Relaxed structures from a DFT study of Ti on B's site in BN (F-43m)

They can include metastable forms and reference structures, such as a clean host or a free molecule. Learned potentials proposed many of the starting structures, and made any amorphous part.

A periodic cell (B107N108Ti, charge -1, net moment 2 μB), relaxed in HSE06:
216
Lattice="0 10.8294 0 -10.8294 0 0 0 0 10.8294" pbc="T T T"
B -7.221 0 0
B -3.608 0 0
B -8.985 1.845 0.043
B -5.415 1.807 0
B -7.201 3.628 0.005
B 0 3.609 0
B -9.022 5.415 0
B -5.415 5.415 0
B -1.807 5.415 0
B -3.629 7.201 0.005
B 0 7.222 0
B -5.415 9.023 0
B -1.847 8.983 0.045
Ti -0.007 10.823 0.007
N -6.313 0.906 0.906
N -2.712 0.898 0.899
N -4.515 2.712 0.904
N -0.898 2.713 0.898
N -8.074 2.756 0.91
N -9.924 4.516 0.906
N -6.307 4.523 0.905
N -2.712 4.515 0.904
N -8.118 6.314 0.904
N -4.523 6.306 0.905
N -0.906 6.313 0.906
N -9.931 8.118 0.899
N -6.314 8.118 0.904
N -2.757 8.073 0.911
N -8.117 9.931 0.898
N -4.516 9.924 0.906
N -9.739 1.091 1.088
N -1.095 9.734 1.095
B -8.985 0.045 1.843
B -5.415 0 1.807
B -10.785 1.845 1.843
B -7.202 1.817 1.817
B -3.607 1.802 1.802
B -9.012 3.628 1.817
B -5.411 3.613 1.807
B -1.801 3.608 1.801
B -7.216 5.419 1.807
B -3.613 5.411 1.807
B 0 5.415 1.807
B -9.028 7.222 1.802
B -5.419 7.216 1.807
B -1.818 7.201 1.818
B -7.222 9.028 1.801
B -3.629 9.012 1.818
B -0.045 8.983 1.847
B -1.847 10.785 1.847
N -4.516 0.904 2.712
N -0.899 0.898 2.712
N -6.307 2.716 2.716
N -2.706 2.706 2.706
N -8.113 4.523 2.716
N -4.512 4.512 2.71
N -0.904 4.516 2.712
N -9.926 6.314 2.712
N -6.318 6.317 2.71
N -2.716 6.306 2.716
N -8.123 8.123 2.706
N -4.523 8.113 2.716
N -9.931 9.931 2.712
N -6.314 9.926 2.712
N -8.074 0.911 2.755
N -9.919 2.755 2.755
N -0.911 8.073 2.757
N -2.757 9.919 2.757
B -7.202 0.005 3.628
B 0 0 3.608
B -9.012 1.817 3.628
B -5.411 1.808 3.613
B -1.802 1.802 3.607
B -10.824 3.628 3.628
B -7.215 3.615 3.615
B -3.608 3.608 3.608
B -9.022 5.419 3.613
B -5.415 5.415 3.611
B -1.807 5.411 3.613
B -7.221 7.221 3.608
B -3.615 7.215 3.615
B -0.005 7.201 3.629
B -9.028 9.028 3.607
B -5.419 9.022 3.613
B -1.818 9.012 3.629
B -3.629 10.824 3.629
N -9.924 0.906 4.516
N -6.307 0.905 4.523
N -2.712 0.904 4.516
N -8.113 2.716 4.523
N -4.512 2.71 4.512
N -0.904 2.712 4.515
N -9.925 4.523 4.523
N -6.315 4.515 4.515
N -2.71 4.512 4.512
N -8.119 6.318 4.512
N -4.515 6.315 4.515
N -0.905 6.306 4.523
N -9.926 8.117 4.516
N -6.318 8.119 4.512
N -2.716 8.113 4.523
N -8.118 9.926 4.515
N -4.523 9.925 4.523
N -0.906 9.924 4.516
B -9.022 0 5.414
B -5.415 0 5.415
B -1.807 0 5.415
B -7.216 1.808 5.418
B -3.613 1.808 5.411
B 0 1.807 5.414
B -9.022 3.613 5.418
B -5.415 3.611 5.415
B -1.807 3.613 5.411
B -7.218 5.415 5.415
B -3.611 5.415 5.415
B 0 5.415 5.415
B -9.022 7.216 5.411
B -5.415 7.218 5.415
B -1.807 7.216 5.419
B -7.216 9.022 5.411
B -3.613 9.022 5.419
B 0 9.023 5.415
N -8.117 0.904 6.314
N -4.523 0.905 6.307
N -0.906 0.906 6.313
N -9.926 2.712 6.314
N -6.318 2.71 6.318
N -2.716 2.716 6.307
N -8.119 4.512 6.318
N -4.515 4.515 6.315
N -0.905 4.523 6.307
N -9.925 6.307 6.307
N -6.315 6.315 6.315
N -2.71 6.317 6.318
N -8.113 8.113 6.307
N -4.512 8.119 6.318
N -0.904 8.118 6.314
N -9.924 9.924 6.313
N -6.307 9.925 6.307
N -2.712 9.926 6.314
B -3.628 0.005 7.202
B 0 0 7.221
B -9.028 1.802 7.222
B -5.418 1.808 7.216
B -1.817 1.817 7.202
B -7.221 3.609 7.221
B -3.615 3.615 7.215
B -0.005 3.628 7.201
B -9.022 5.411 7.216
B -5.415 5.415 7.218
B -1.807 5.419 7.216
B -10.824 7.202 7.202
B -7.215 7.215 7.215
B -3.608 7.221 7.221
B -9.012 9.013 7.202
B -5.411 9.022 7.216
B -1.801 9.028 7.222
B -7.201 10.824 7.201
N -9.931 0.899 8.117
N -6.314 0.904 8.117
N -2.755 0.911 8.074
N -8.123 2.706 8.123
N -4.523 2.716 8.113
N -0.91 2.756 8.074
N -9.926 4.516 8.117
N -6.318 4.512 8.119
N -2.716 4.523 8.113
N -8.113 6.307 8.113
N -4.512 6.318 8.119
N -0.904 6.314 8.118
N -9.919 8.074 8.074
N -6.307 8.113 8.113
N -2.706 8.123 8.123
N -8.074 9.919 8.074
N -4.515 9.926 8.118
N -0.898 9.931 8.117
B -5.415 0 9.022
B -1.843 0.045 8.985
B -7.222 1.802 9.028
B -3.628 1.817 9.012
B -0.043 1.845 8.985
B -9.028 3.608 9.028
B -5.418 3.613 9.022
B -1.817 3.628 9.012
B -7.216 5.411 9.022
B -3.613 5.419 9.022
B 0 5.415 9.022
B -9.012 7.202 9.012
B -5.411 7.216 9.022
B -1.802 7.222 9.028
B -10.785 8.987 8.985
B -7.202 9.012 9.012
B -3.607 9.028 9.028
B -8.985 10.786 8.985
N -1.088 1.091 9.739
N -9.739 9.741 9.739
N -8.117 0.899 9.931
N -4.516 0.906 9.924
N -9.931 2.713 9.931
N -6.314 2.712 9.926
N -2.755 2.755 9.919
N -8.117 4.516 9.926
N -4.523 4.523 9.925
N -0.906 4.516 9.924
N -9.924 6.313 9.924
N -6.307 6.307 9.925
N -2.712 6.314 9.926
N -8.074 8.074 9.919
N -4.516 8.117 9.926
N -0.899 8.118 9.931
N -6.313 9.924 9.924
N -2.712 9.931 9.931
B -1.843 1.845 10.785
B -3.628 3.628 10.824
B -7.202 7.202 10.824
B -8.985 8.987 10.785

A periodic cell (B107N108Ti, net moment 1 μB), relaxed in HSE06:
216
Lattice="0 10.8294 0 -10.8294 0 0 0 0 10.8294" pbc="T T T"
B -7.216 0 0
B -3.613 0 0
B -8.984 1.846 0.029
B -5.415 1.807 0
B -7.204 3.625 0.003
B 0 3.613 0
B -9.022 5.415 0
B -5.415 5.415 0
B -1.807 5.415 0
B -3.625 7.204 0.003
B 0 7.216 0
B -5.415 9.022 0
B -1.846 8.984 0.029
N -6.315 0.904 0.905
N -2.711 0.899 0.901
N -8.086 2.743 0.909
N -4.515 2.711 0.904
N -0.899 2.71 0.901
N -9.925 4.515 0.905
N -6.31 4.52 0.904
N -2.711 4.514 0.904
N -8.119 6.315 0.904
N -4.52 6.309 0.904
N -0.905 6.314 0.905
N -9.93 8.119 0.901
N -6.315 8.119 0.904
N -2.743 8.086 0.909
N -8.119 9.93 0.901
N -4.515 9.925 0.905
N -9.768 1.061 1.08
N -1.061 9.769 1.079
B -5.415 0 1.808
B -7.202 1.815 1.817
B -3.612 1.806 1.806
B -9.015 3.627 1.817
B -5.412 3.614 1.808
B -1.806 3.612 1.806
B -7.216 5.418 1.808
B -3.613 5.412 1.808
B 0 5.415 1.808
B -9.023 7.218 1.806
B -5.417 7.216 1.808
B -1.815 7.202 1.817
B -7.218 9.023 1.806
B -3.627 9.015 1.817
B -8.976 0.028 1.857
B -10.801 1.853 1.857
B -0.029 8.976 1.857
B -1.853 10.801 1.857
N -4.515 0.904 2.711
N -0.902 0.902 2.718
N -6.309 2.714 2.714
N -2.708 2.707 2.708
N -8.115 4.52 2.714
N -4.512 4.512 2.71
N -0.904 4.515 2.711
N -9.926 6.314 2.711
N -6.317 6.317 2.71
N -2.714 6.309 2.714
N -8.122 8.122 2.708
N -4.52 8.115 2.714
N -9.927 9.927 2.718
N -6.314 9.925 2.711
N -8.081 0.908 2.751
N -9.921 2.749 2.751
N -0.909 8.081 2.75
N -2.749 9.921 2.75
B -7.201 0.003 3.629
B 0 0 3.618
B -9.013 1.816 3.63
B -5.412 1.808 3.614
B -1.807 1.807 3.615
B -10.827 3.628 3.629
B -7.215 3.615 3.614
B -3.611 3.611 3.61
B -9.021 5.418 3.614
B -5.415 5.415 3.611
B -1.808 5.412 3.614
B -7.219 7.219 3.61
B -3.615 7.215 3.614
B -0.003 7.201 3.629
B -9.022 9.022 3.615
B -5.418 9.021 3.614
B -1.816 9.013 3.63
B -3.628 10.826 3.629
N -9.924 0.905 4.517
N -6.308 0.904 4.521
N -2.713 0.904 4.517
N -8.115 2.715 4.521
N -4.513 2.71 4.512
N -0.905 2.712 4.517
N -9.925 4.522 4.521
N -6.315 4.514 4.514
N -2.71 4.512 4.512
N -8.119 6.317 4.512
N -4.514 6.315 4.514
N -0.905 6.308 4.521
N -9.925 8.117 4.517
N -6.317 8.119 4.512
N -2.715 8.114 4.521
N -8.117 9.925 4.517
N -4.522 9.925 4.521
N -0.905 9.924 4.517
B -9.021 0 5.415
B -5.415 0 5.415
B -1.809 0 5.415
B -7.215 1.808 5.417
B -3.615 1.808 5.412
B 0 1.809 5.415
B -9.021 3.615 5.417
B -5.415 3.612 5.415
B -1.808 3.615 5.412
B -7.218 5.415 5.415
B -3.612 5.415 5.415
B 0 5.415 5.415
B -9.021 7.215 5.412
B -5.415 7.218 5.415
B -1.808 7.215 5.417
B -7.215 9.021 5.412
B -3.615 9.021 5.417
B 0 9.021 5.415
N -8.117 0.904 6.313
N -4.522 0.904 6.308
N -0.906 0.905 6.313
N -9.925 2.712 6.313
N -6.317 2.71 6.318
N -2.715 2.715 6.309
N -8.119 4.512 6.318
N -4.514 4.514 6.316
N -0.905 4.522 6.308
N -9.925 6.308 6.308
N -6.315 6.315 6.316
N -2.71 6.317 6.318
N -8.115 8.114 6.309
N -4.513 8.119 6.318
N -0.905 8.117 6.313
N -9.924 9.924 6.313
N -6.308 9.925 6.308
N -2.713 9.925 6.313
B -3.628 0.003 7.201
B 0 0 7.212
B -9.022 1.807 7.215
B -5.418 1.808 7.216
B -1.817 1.817 7.199
B -7.219 3.611 7.219
B -3.615 3.615 7.215
B -0.003 3.628 7.201
B -9.021 5.412 7.216
B -5.415 5.415 7.218
B -1.808 5.418 7.216
B -10.827 7.201 7.201
B -7.215 7.215 7.215
B -3.611 7.219 7.219
B -9.013 9.013 7.199
B -5.412 9.021 7.216
B -1.807 9.022 7.215
B -7.201 10.826 7.201
N -9.928 0.902 8.112
N -6.314 0.904 8.118
N -2.749 0.908 8.079
N -8.122 2.707 8.122
N -4.521 2.714 8.116
N -0.909 2.749 8.079
N -9.926 4.515 8.118
N -6.317 4.512 8.12
N -2.714 4.52 8.116
N -8.115 6.309 8.116
N -4.512 6.317 8.12
N -0.904 6.314 8.118
N -9.921 8.081 8.079
N -6.309 8.115 8.116
N -2.708 8.122 8.122
N -8.081 9.921 8.079
N -4.515 9.925 8.118
N -0.902 9.927 8.112
B -5.415 0 9.022
B -1.854 0.028 8.972
B -7.218 1.806 9.023
B -3.628 1.815 9.013
B -0.029 1.854 8.972
B -9.023 3.612 9.023
B -5.418 3.614 9.022
B -1.815 3.628 9.013
B -7.216 5.412 9.022
B -3.614 5.418 9.022
B 0 5.415 9.022
B -9.015 7.202 9.013
B -5.412 7.216 9.022
B -1.806 7.218 9.023
B -10.801 8.976 8.972
B -7.202 9.015 9.013
B -3.612 9.023 9.023
B -8.976 10.801 8.972
N -1.063 1.062 9.75
N -9.767 9.767 9.75
N -8.119 0.899 9.929
N -4.515 0.905 9.925
N -9.931 2.71 9.929
N -6.315 2.711 9.926
N -2.743 2.743 9.92
N -8.119 4.514 9.926
N -4.52 4.52 9.925
N -0.905 4.515 9.925
N -9.925 6.314 9.925
N -6.31 6.309 9.925
N -2.711 6.315 9.926
N -8.086 8.086 9.92
N -4.515 8.119 9.926
N -0.899 8.119 9.929
N -6.315 9.925 9.925
N -2.711 9.93 9.929
Ti 0.001 0.001 10.828
B -1.846 1.846 10.8
B -3.625 3.625 10.826
B -7.204 7.204 10.826
B -8.984 8.983 10.801

A periodic cell (B107N108Ti, charge +1), relaxed in HSE06:
216
Lattice="0 10.8294 0 -10.8294 0 0 0 0 10.8294" pbc="T T T"
B -7.209 0 0
B -3.621 0 0
B -5.415 1.809 0
B -8.97 1.859 0.008
B -7.202 3.627 0
B -3.627 3.627 0
B 0 3.621 0
B -9.02 5.415 0
B -5.415 5.415 0
B -1.809 5.415 0
B -7.202 7.202 0
B -3.627 7.203 0
B 0 7.208 0
B -5.415 9.02 0
B -1.859 8.971 0.008
N -6.315 0.904 0.904
N -2.714 0.903 0.903
N -8.091 2.738 0.906
N -4.516 2.711 0.904
N -0.903 2.714 0.903
N -9.925 4.514 0.904
N -6.311 4.519 0.904
N -2.711 4.516 0.904
N -8.118 6.314 0.904
N -4.519 6.311 0.904
N -0.904 6.315 0.904
N -9.926 8.115 0.904
N -6.314 8.118 0.904
N -2.738 8.091 0.906
N -8.116 9.926 0.904
N -4.515 9.925 0.904
N -9.787 1.043 1.044
N -1.041 9.788 1.041
B -5.415 0 1.809
B -7.201 1.814 1.814
B -3.619 1.812 1.812
B -9.015 3.628 1.814
B -5.413 3.615 1.808
B -1.812 3.619 1.812
B -7.215 5.416 1.809
B -3.615 5.413 1.808
B 0 5.415 1.809
B -9.018 7.21 1.812
B -5.416 7.215 1.809
B -1.814 7.202 1.814
B -7.21 9.018 1.812
B -3.628 9.015 1.814
B -8.97 0.008 1.86
B -10.822 1.859 1.86
B -0.008 8.971 1.859
B -1.859 10.821 1.859
N -8.091 0.906 2.739
N -4.516 0.904 2.711
N -0.904 0.903 2.714
N -9.923 2.739 2.739
N -6.312 2.712 2.712
N -2.71 2.709 2.71
N -8.117 4.518 2.712
N -4.513 4.513 2.71
N -0.904 4.516 2.711
N -9.925 6.314 2.711
N -6.317 6.317 2.71
N -2.712 6.312 2.712
N -8.12 8.12 2.71
N -4.518 8.117 2.712
N -0.906 8.091 2.738
N -9.926 9.926 2.714
N -6.314 9.925 2.711
N -2.738 9.923 2.738
B -7.202 0 3.627
B -3.627 0 3.627
B 0 0 3.621
B -9.015 1.814 3.628
B -5.413 1.809 3.615
B -1.812 1.812 3.619
B -7.216 3.614 3.614
B -3.613 3.613 3.613
B 0 3.627 3.627
B -9.021 5.416 3.615
B -5.415 5.415 3.612
B -1.809 5.413 3.615
B -7.217 7.217 3.613
B -3.614 7.216 3.614
B 0 7.203 3.627
B -9.018 9.018 3.619
B -5.416 9.021 3.615
B -1.814 9.016 3.628
N -9.925 0.904 4.515
N -6.311 0.904 4.519
N -2.711 0.904 4.516
N -8.117 2.712 4.518
N -4.513 2.71 4.513
N -0.904 2.711 4.516
N -9.926 4.519 4.519
N -6.316 4.513 4.514
N -2.71 4.513 4.513
N -8.12 6.317 4.513
N -4.514 6.316 4.514
N -0.904 6.311 4.519
N -9.925 8.118 4.516
N -6.317 8.12 4.513
N -2.712 8.117 4.518
N -8.118 9.925 4.516
N -4.519 9.925 4.519
N -0.904 9.925 4.515
B -9.02 0 5.415
B -5.415 0 5.415
B -1.809 0 5.415
B -7.215 1.809 5.416
B -3.615 1.809 5.413
B 0 1.809 5.415
B -9.021 3.615 5.416
B -5.415 3.612 5.415
B -1.809 3.615 5.413
B -7.217 5.415 5.415
B -3.612 5.415 5.415
B 0 5.415 5.415
B -9.021 7.215 5.413
B -5.415 7.217 5.415
B -1.809 7.215 5.416
B -7.215 9.021 5.413
B -3.615 9.021 5.416
B 0 9.02 5.415
N -8.118 0.904 6.314
N -4.519 0.904 6.311
N -0.904 0.904 6.315
N -9.925 2.711 6.314
N -6.317 2.71 6.317
N -2.713 2.712 6.312
N -8.12 4.513 6.317
N -4.514 4.513 6.316
N -0.904 4.519 6.311
N -9.926 6.31 6.311
N -6.316 6.316 6.316
N -2.71 6.317 6.317
N -8.117 8.117 6.312
N -4.513 8.12 6.317
N -0.904 8.118 6.314
N -9.925 9.925 6.315
N -6.311 9.925 6.311
N -2.711 9.925 6.314
B -7.202 0 7.202
B -3.627 0 7.202
B 0 0 7.209
B -9.018 1.812 7.21
B -5.416 1.809 7.215
B -1.814 1.814 7.201
B -7.217 3.613 7.216
B -3.614 3.614 7.215
B 0 3.627 7.202
B -9.021 5.413 7.215
B -5.415 5.415 7.217
B -1.809 5.416 7.215
B -7.216 7.216 7.216
B -3.613 7.217 7.217
B 0 7.202 7.202
B -9.015 9.015 7.201
B -5.413 9.021 7.215
B -1.812 9.018 7.21
N -9.926 0.903 8.116
N -6.314 0.904 8.118
N -2.739 0.906 8.091
N -8.12 2.709 8.12
N -4.518 2.712 8.117
N -0.906 2.738 8.091
N -9.925 4.515 8.118
N -6.317 4.513 8.12
N -2.713 4.518 8.117
N -8.117 6.311 8.117
N -4.513 6.317 8.12
N -0.904 6.314 8.118
N -9.923 8.091 8.091
N -6.312 8.117 8.117
N -2.71 8.12 8.12
N -8.091 9.923 8.091
N -4.516 9.925 8.118
N -0.903 9.926 8.116
B -5.415 0 9.02
B -1.86 0.008 8.97
B -7.21 1.812 9.018
B -3.628 1.814 9.015
B -0.008 1.859 8.97
B -9.018 3.619 9.018
B -5.416 3.615 9.021
B -1.814 3.628 9.015
B -7.215 5.413 9.021
B -3.615 5.416 9.021
B 0 5.415 9.02
B -9.015 7.201 9.015
B -5.413 7.215 9.021
B -1.812 7.21 9.018
B -10.822 8.97 8.97
B -7.201 9.015 9.016
B -3.619 9.018 9.018
B -8.97 10.821 8.97
N -1.044 1.043 9.787
N -9.787 9.785 9.787
N -8.116 0.903 9.926
N -4.515 0.904 9.925
N -9.926 2.713 9.926
N -6.314 2.711 9.925
N -2.739 2.739 9.923
N -8.118 4.515 9.925
N -4.519 4.519 9.926
N -0.904 4.514 9.925
N -9.925 6.315 9.925
N -6.311 6.31 9.926
N -2.711 6.314 9.925
N -8.091 8.091 9.923
N -4.516 8.118 9.925
N -0.903 8.115 9.926
N -6.315 9.925 9.925
N -2.714 9.926 9.926
Ti -10.827 0.002 10.827
B -1.86 1.859 10.822
B -8.97 8.97 10.822

A periodic cell (B107N108Ti, charge +1), relaxed in HSE06:
216
Lattice="0 10.8294 0 -10.8294 0 0 0 0 10.8294" pbc="T T T"
B -7.208 0 -0.001
B -3.621 0 -0.001
B -5.414 1.809 -0.001
B -8.97 1.859 0.007
B -7.202 3.627 -0.001
B 0 3.621 -0.001
B -9.02 5.415 -0.001
B -5.414 5.415 -0.001
B -1.809 5.415 -0.001
B -3.627 7.202 -0.001
B 0 7.208 -0.001
B -5.414 9.02 -0.001
B -1.858 8.97 0.007
N -6.315 0.904 0.903
N -2.714 0.903 0.902
N -8.091 2.738 0.905
N -4.516 2.711 0.903
N -0.903 2.713 0.902
N -9.925 4.514 0.903
N -6.31 4.519 0.903
N -2.711 4.515 0.903
N -8.118 6.313 0.903
N -4.519 6.31 0.903
N -0.904 6.315 0.903
N -9.926 8.115 0.903
N -6.314 8.118 0.903
N -2.738 8.091 0.905
N -8.116 9.926 0.903
N -4.514 9.925 0.903
N -9.786 1.042 1.043
N -1.041 9.788 1.04
B -5.414 0 1.808
B -7.201 1.814 1.813
B -3.619 1.812 1.811
B -9.015 3.628 1.813
B -5.413 3.615 1.808
B -1.812 3.619 1.811
B -7.214 5.416 1.808
B -3.614 5.413 1.808
B 0 5.415 1.808
B -9.017 7.21 1.811
B -5.416 7.215 1.808
B -1.814 7.202 1.813
B -7.21 9.017 1.811
B -3.627 9.015 1.813
B -8.97 0.008 1.859
B -10.821 1.859 1.859
B -0.008 8.97 1.858
B -1.858 10.821 1.858
N -8.091 0.906 2.738
N -4.515 0.904 2.71
N -0.903 0.903 2.713
N -9.923 2.738 2.738
N -6.312 2.712 2.711
N -2.709 2.709 2.709
N -8.117 4.517 2.711
N -4.513 4.513 2.709
N -0.904 4.515 2.71
N -9.925 6.313 2.71
N -6.316 6.316 2.709
N -2.712 6.312 2.711
N -8.12 8.12 2.709
N -4.517 8.117 2.711
N -0.906 8.091 2.737
N -9.926 9.926 2.713
N -6.314 9.925 2.71
N -2.738 9.923 2.737
B -7.202 0 3.626
B -3.627 -0.001 3.626
B 0 0 3.62
B -9.015 1.814 3.627
B -5.413 1.808 3.614
B -1.811 1.812 3.618
B -7.215 3.614 3.613
B -3.613 3.613 3.612
B 0.001 3.627 3.626
B -9.021 5.416 3.614
B -5.414 5.415 3.611
B -1.808 5.413 3.614
B -7.216 7.216 3.612
B -3.614 7.215 3.613
B 0 7.202 3.626
B -9.017 9.017 3.618
B -5.416 9.021 3.614
B -1.814 9.015 3.627
N -9.925 0.904 4.514
N -6.31 0.904 4.518
N -2.711 0.904 4.515
N -8.117 2.712 4.517
N -4.513 2.71 4.512
N -0.904 2.711 4.515
N -9.925 4.519 4.518
N -6.316 4.513 4.513
N -2.71 4.513 4.512
N -8.119 6.316 4.512
N -4.513 6.316 4.513
N -0.904 6.31 4.518
N -9.925 8.118 4.515
N -6.316 8.119 4.512
N -2.712 8.117 4.517
N -8.118 9.925 4.515
N -4.519 9.925 4.518
N -0.904 9.925 4.514
B -9.02 0 5.414
B -5.414 0 5.414
B -1.809 0 5.414
B -7.214 1.808 5.415
B -3.614 1.808 5.412
B 0 1.809 5.414
B -9.021 3.615 5.415
B -5.414 3.612 5.414
B -1.808 3.615 5.412
B -7.217 5.415 5.414
B -3.612 5.415 5.414
B 0 5.415 5.414
B -9.021 7.215 5.412
B -5.414 7.217 5.414
B -1.808 7.215 5.415
B -7.214 9.021 5.412
B -3.614 9.021 5.415
B 0 9.02 5.414
N -8.118 0.904 6.313
N -4.519 0.904 6.31
N -0.904 0.904 6.314
N -9.925 2.711 6.313
N -6.316 2.71 6.316
N -2.712 2.712 6.311
N -8.119 4.513 6.316
N -4.513 4.513 6.315
N -0.904 4.519 6.31
N -9.925 6.31 6.31
N -6.316 6.316 6.315
N -2.71 6.316 6.316
N -8.117 8.117 6.311
N -4.513 8.119 6.316
N -0.904 8.118 6.313
N -9.925 9.925 6.314
N -6.31 9.925 6.31
N -2.711 9.925 6.313
B -7.202 -0.001 7.201
B -3.627 0 7.201
B 0 0 7.208
B -9.017 1.812 7.209
B -5.416 1.808 7.214
B -1.814 1.814 7.2
B -7.216 3.613 7.216
B -3.614 3.614 7.214
B 0 3.627 7.201
B -9.021 5.413 7.214
B -5.414 5.415 7.216
B -1.808 5.416 7.214
B -7.215 7.215 7.214
B -3.613 7.216 7.216
B 0.001 7.202 7.201
B -9.015 9.015 7.2
B -5.413 9.021 7.214
B -1.812 9.018 7.209
N -9.926 0.903 8.115
N -6.314 0.904 8.117
N -2.739 0.906 8.09
N -8.12 2.709 8.119
N -4.518 2.712 8.116
N -0.906 2.738 8.09
N -9.925 4.515 8.117
N -6.317 4.513 8.119
N -2.712 4.517 8.116
N -8.117 6.311 8.116
N -4.513 6.316 8.119
N -0.904 6.313 8.117
N -9.923 8.09 8.09
N -6.312 8.117 8.116
N -2.709 8.12 8.119
N -8.091 9.923 8.09
N -4.516 9.925 8.117
N -0.903 9.926 8.115
B -5.414 0 9.019
B -1.859 0.008 8.969
B -7.21 1.812 9.017
B -3.628 1.814 9.014
B -0.008 1.859 8.969
B -9.017 3.619 9.017
B -5.416 3.615 9.02
B -1.814 3.628 9.014
B -7.214 5.413 9.02
B -3.614 5.416 9.02
B 0 5.415 9.019
B -9.015 7.201 9.014
B -5.413 7.215 9.02
B -1.811 7.21 9.017
B -10.821 8.97 8.969
B -7.201 9.015 9.014
B -3.619 9.018 9.017
B -8.97 10.821 8.969
N -1.044 1.042 9.786
N -9.787 9.785 9.786
N -8.116 0.903 9.925
N -4.515 0.904 9.924
N -9.926 2.713 9.925
N -6.314 2.711 9.924
N -2.739 2.738 9.922
N -8.118 4.515 9.924
N -4.519 4.519 9.925
N -0.904 4.514 9.924
N -9.925 6.314 9.924
N -6.31 6.31 9.925
N -2.711 6.313 9.924
N -8.091 8.09 9.922
N -4.515 8.118 9.924
N -0.903 8.115 9.925
N -6.315 9.925 9.924
N -2.714 9.926 9.925
Ti -10.827 0.002 10.827
B -1.859 1.859 10.821
B -3.627 3.627 10.828
B -7.202 7.202 10.828
B -8.97 8.97 10.821
